According to ωB97X-D3(BJ), the first-order saddle point on the gas-phase protolysis pathway from NbF5 + CH3SH to Nb(CH3S)F4 + HF (singlet reaction channel) has an incipient H–F bond distance of 1.15 Å and a MBO of the forming H–F bond of 0.46.
At the r2SCAN level, a Nb substitutional on Mo in trimolybdenum silicide (Mo3Si) (space group Pm-3n) (rich limits from the elemental reference phases or the onset of spontaneous vacancy formation, neglecting secondary compound phases) (remark: not checked against measurements) shows a heat of solution of bulk niobium at the Mo-rich limit of -0.38 eV and a heat of solution of bulk niobium at the Si-rich limit of -0.83 eV.
According to r2SCAN, an In atom (with a share of the trapped electrons; neighbours O at 2.14, 2.26, 2.31 and 2.35 Å; nearest metal In at 3.37 Å; 4.13 Å from the defect) at interstitial H (charge -1; as a hydroxyl; nearest metals Zn at 2.3 Å, In at 2.6 Å, In at 2.6 Å, Zn at 2.9 Å and In at 3.0 Å) in amorphous InGaZnO_x (In/Ga/Zn molar ratio 4/1/1) (remark: a learned potential made the glass; it may ionize in a larger cell; metals trap two of the electrons, and in HSE06 such forms are almost never as stable as charge +1) has a defect-induced increase in the s-electron population of the atom's sphere of 0.18.
At the r2SCAN level, Zn-substituted InSb (F-43m, 1.56% Zn occupancy on the In site, 2.3×10²⁰ cm⁻³) (ordered doping with neutral centers, lattice parameters constrained to undoped r2SCAN+rVV10 values, excluding spin-orbit coupling) (remark: not checked against measurements) shows a band velocity at the Fermi surface normalized to the undoped band's (corrected for the dopant array's band folding) of 0.99, a spectral weight of the unfolded band at the Fermi surface of 99 %, a Zn-derived fraction of the band at the Fermi level EF of 0.5 % and a fraction of the band on the replaced host atom prior to doping, at the Fermi surface of 0.3 %.
At the PBEsol on HSE06 geometries level, F on O's site next to La on Hf's site in HfZrO4 (space group Pc) (polar orthorhombic phase, Hf and Zr in alternate (001) planes, charge +1, spin 1/2, on the O site with 1 Hf and 2 Zr at a mean 2.11 Å, about C1 symmetry, nucleus: La with 7 O at 2.29 to 2.98 Å and 1 F at 2.45 Å, part of the defect, 2.32 Å from the atom with the most spin) (remark: a lower, rearranged state exists) shows a Voronoi atomic spin population ρ of 0.036 electrons.
According to r2SCAN+rVV10, ZnEt2 adsorbed on bare 4H-SiC(11-20) (coverage 0.93 per nm², intact) (remark: this method missed its lab check; at best metastable, as a reacted form is lower in r2SCAN+rVV10) has an adsorption energy E_ads (negative = exothermic) of -3.02 eV.
At the r2SCAN+rVV10 level, the reaction HBr(g) → Br(surface) + 1/2 H2(g) on Br/InP(110) with 2.7 Br atoms nm⁻² adsorbed on the originally clean surface (surface unit cell of 1.47 nm²) (remark: this method missed its lab check on metals; a rebuilt layer, which a real surface needn't reach) shows an avg. reaction energy, zero to current coverage of -1.30 eV.
At the binary-encounter-Bethe (BEB) theory on G0W0 levels//ωB97X-D3(BJ) level, gaseous P(NMe2)2 (name: bis(dimethylamido)phosphorus) (remark: not checked against measurements) shows a total ionization cross section at an incident electron energy of 50 eV of 20.5 Å², a total ionization cross section at an incident electron energy of 70 eV of 21.4 Å², a total ionization cross section at an incident electron energy of 100 eV of 20.6 Å², a total ionization cross section at an incident electron energy of 200 eV of 16.0 Å², a total ionization cross section at an incident electron energy of 500 eV of 9.28 Å² and a total ionization cross section at an incident electron energy of 1000 eV of 5.59 Å².
According to HSE06-D3(BJ)//r2SCAN+rVV10, the etch step (*N)2(*NH)SiH + HF(g) + NH3(g) → (*N)(*NH)SiHF + *NH + NH3(g) (HF breaking the Si-N back bond (to *N), with NH3 as the proton's relay) on (0001) face of β-Si3N4 carrying 6.0 Si–H and 6.0 NH per nm² (1.50 nm² supercell) (remark: r2SCAN+rVV10 missed its lab check on barriers; a better way to the gas may need less) has an effective barrier (largest energy rise from an earlier to a later state along the pathway, including desorption) of 1.16 eV.
At the r2SCAN+rVV10 level, the band of the symmetric N-C stretch of CH3 bonded to N (mixed with the torsion of OH bonded to Si; the lower in wavenumber of 2 such; one mode per cell) at the reacting site after the step O-SiMe3* + SiH(NMe2)3 → O-SiH(NMe2)2* + SiMe3(NMe2) (earlier: SiMe3(NMe2) binds at O-H and loses NMe2 as HNMe2) on α-cristobalite SiO2(101) slab bearing 4.9 single silanols (≡Si-OH) per square nanometer of surface (1.6 nm² supercell) (remark: not checked against measurements; the product may have lower forms) shows an IR intensity per cell from the dynamic dipole normal to the surface of 5.3 km/mol.
At the r2SCAN level, a Ga dangling bond with N_3 back-bonding and an added F, near the SiO2-on-GaN(1-100) interface (located in GaN, interface 1 at a distance of 0.6 Å) (remark: one site in one model; the site was built around H, so may be tight; a lower structure may be missing; not checked against measurements) shows a F binding energy (positive if bound) relative to interstitial F 5.2 Å into GaN, Fermi level at the GaN VBM of 3.26 eV, a dissociation energy to interstitial F 5.2 Å inside the GaN, Fermi level at the middle of the GaN band gap of 3.26 eV and an energy gained by moving F from an interstitial site 5.2 Å into GaN to the bound site, EF at the conduction-band edge of GaN of 3.07 eV.
According to r2SCAN ΔSCF, an O atom (neighbours Ga at 1.82 Å (which has 4 O), Ga at 1.85 Å (4 O), Zn at 2.02 Å (5 O)) in amorphous InGaZnO_x (In/Ga/Zn molar ratio 1/4/1) (pristine structure from quench run 6) (remark: not checked against measurements; a learned potential made the glass) has an O 1s core-level binding energy shift relative to the O average in the defect-free film of -0.30 eV.
At the HSE06-D3(BJ)//r2SCAN+rVV10 level, the reaction O-H* + Ge(OEt)4 → O-Ge(OEt)3* + EtOH (first ligand exchange) on hydroxylated α-phase Al2O3(0001) at 15.3 bridging OH per nm² (1.37 nm² surface cell) shows a computed thin-slab Eg including surface states prior to reaction of 5.60 eV, a vacuum-aligned highest occupied eigenvalue of the initial slab of -6.36 eV, an energy of the slab's lowest unoccupied state relative to the vacuum level before reaction of -0.76 eV, a computed band gap of the thin slab after the reaction step (surface states included, any gas-phase product removed) of 5.43 eV, a slab HOMO energy vs. vacuum after reaction (any gas-phase product removed) of -6.11 eV and a slab LUMO energy relative to vacuum after the reaction step (any gaseous product removed) of -0.68 eV.
According to PBEsol, the band of the Mo-O stretch of O bonded to Mo (one mode per cell) at the reacting site after the step MoF6 → MoF5* + F* on bare (-111) surface of monoclinic HfO2 (1.3 nm² supercell) (remark: other bonds also changed, which the equation doesn't show; the product may have lower forms) has an avg. bond length (stretching bonds) of 1.660 Å.
At the HSE06+D3(BJ) level, an O vacancy with 2 N in place of 2 O beside it near the interface of amorphous HfO2 on monolayer MoS2 (1.1 Å into the a-HfO2 from interface 1) (remark: one site in one model; a metastable level; includes a wider rearrangement of the stack; this method missed its lab check) shows an energy separation from the monolayer MoS2 VBM up to the (+1/0) transition level of 0.90 eV.
At the HSE06 level, an As dangling bond (backed by one Al, one Ga and one In) with added S near the interface of Al2O3 on As-terminated In0.5Ga0.5As(001) (in In0.5Ga0.5As, 0.8 Å from the lower As-terminated In0.5Ga0.5As(001)/Al2O3 interface (no. 2)) (remark: one site in one model; the defect moves or rebonds away from this site; the site was built around H, so may be tight; a lower structure may be missing; the passivant also bonds to other atoms; not checked against measurements) shows a binding energy of S relative to a free S atom (positive if bound), charge state +1 before and after binding of 2.74 eV and an E_bind(S) (relative to the isolated atom, εF at the VBM of In0.5Ga0.5As, positive if exothermic) of 2.83 eV.
According to HSE06 (partly with r2SCAN force constants) + T-matrix and Boltzmann transport, a Ce substitutional on Al in aluminium nitride (AlN) (charge 0, 1 unpaired e⁻, defect conc. 1E20/cm³) (remark: the same calculation in r2SCAN missed its lab check; leaves out scattering by the defect's spin or reorientation) has a mean defect-induced phonon scattering rate at 2 THz of 13 ns⁻¹, a mean defect-induced phonon scattering rate at 3 THz of 810 ns⁻¹, a mean defect-induced phonon scattering rate at 4 THz of 150 ns⁻¹, a mean defect-induced phonon scattering rate at 6 THz of 90 ns⁻¹, a mean defect-induced phonon scattering rate at 8 THz of 120 ns⁻¹ and a mean defect-induced phonon scattering rate at 12 THz of 100 ns⁻¹.
At the HSE06 on r2SCAN geometries level, an O atom (of a hydroxyl; neighbours In at 2.25 Å (which has 6 O), In at 2.27 Å (6 O), In at 2.28 Å (6 O); H at 0.983 Å; 0.98 Å from the defect) at interstitial H (charge +1; as a hydroxyl; nearest metals In at 2.8 Å, In at 2.9 Å, In at 2.9 Å, In at 3.0 Å and In at 3.0 Å) in amorphous InGaZnO_x (In/Ga/Zn molar ratio 10/1/1) (remark: such values missed their lab check; a learned potential made the glass; includes a lasting rearrangement of the glass) shows a C_Q(¹⁷O) of -5.36 MHz and a quadrupolar asymmetry parameter ηQ of 0.12.
At the optB88-vdW//rev-vdW-DF2 level, the dissociation step *CHNH2 → *NH2 + *CH on the (0001) facet of Ti5Si3 terminated by both Si and Ti (remark: the same calculation in rev-vdW-DF2 missed its lab check; the program warned about an electronic state) shows an activation energy from the adsorbed reactant of 0.66 eV.
At the r2SCAN level, a Hf substitutional on Zr in t-zirconium oxide (remark: this charge state isn't settled) shows a Bader charge on Hf for defect charge state q = +2 of 2.74 e.
At the LDA level, polar orthorhombic (Pca21) Hf0.5Zr0.5O2 with Tm on 6.25% of the cation sites and compensating vacancies on 1.56% of the O sites (unstressed, one Hf15Zr15Tm2O63 special quasi-random structure, single-domain, long axis labelled 1, positive 3 along the polarization relative to the fluorite parent phase) (remark: not checked against measurements) shows a d33 of -2.9 pm/V, a d31 of -0.1 pm/V, a d32 of -2.6 pm/V, a d15 of -1.2 pm/V, a d24 of 8.5 pm/V and a thin-film piezoelectric coefficient d33,f along c, substrate-clamped of -3.89 pm/V.
At the r2SCAN level, an O atom (bonded to 2 In and 1 Ga; 2.49 Å from the defect) at an O vacancy (charge +2; the missing O was bonded to 1 In and 2 Ga; nearest metals Ga at 2.0 Å, In at 2.1 Å, In at 2.8 Å, Ga at 3.0 Å and Ga at 3.1 Å) in amorphous InGaZnO4 (cooled at 270 K/ps) (remark: not checked against measurements; a learned potential made the glass; without the cell's charged background, about 0.2 eV higher per unit of positive charge; with the core hole its sign may differ) shows an initial-state O 1s binding energy relative to the average for oxygen in the defect-free film of 0.24 eV and an initial-state chemical shift of the O 1s XPS binding energy from the same atom's defect-free value of 0.30 eV.
At the r2SCAN level, the Pt interstitial in iridium monosilicide (IrSi) (space group Pnma) (remark: not checked against measurements; it pushes an atom of Ir off its site) shows a Pt defect formation energy (reference: elemental bulk Pt) of 1.79 eV.
At the PBEsol ΔSCF on HSE06 geometries level, an added F atom (bonded to 1 Si at 1.63 Å; 0.4 Å into the Si0.75Ge0.25 from the Si0.75Ge0.25/SiO2 interface at the channel's upper face) at an O vacancy with added 2 F (charge 0; 0.2 Å into the Si0.75Ge0.25 from the Si0.75Ge0.25/SiO2 interface at the channel's upper face) in a stack of HfO2/SiO2 gate stack on Si0.75Ge0.25(001) biaxially strained to Si (remark: atoms' shifts narrowly missed their lab check; one small model of the interface; the alloy is an ordered stand-in) shows a F 1s line position on the binding-energy scale (Si0.75Ge0.25 VBM at zero, calibrated to one measured line) of 685.80 eV.